Simulation summary

Ta2WTe4S2 (Cm) by SG4 → density of states within about 0.4 eV of the Fermi level 0.308 states/eV per atom